First-principles data

Task: estimate the DFT-HSE06 result for a pair made of arsenic replacing silicon and an interstitial hydrogen atom in alpha-quartz SiO2 in No. 154 (charge -1, spin 1/2, about C1 symmetry, nucleus: O with 1 Si at 1.60 Å and 1 As at 1.87 Å, 1.87 Å from the atom with the most spin) (remark: this charge is never the stable one).
Answer: isotropic ¹⁷O hyperfine coupling a -1.65 MHz, axial ¹⁷O hyperfine coupling b (A∥ = a + 2b) -5.73 MHz, quadrupole coupling eQVzz/h of ¹⁷O -6.32 MHz, field-gradient asymmetry η 0.74, net spin on the atom (in its Voronoi cell) 0.035 electrons and net p spin on the atom (in its PAW sphere) 0.019 electrons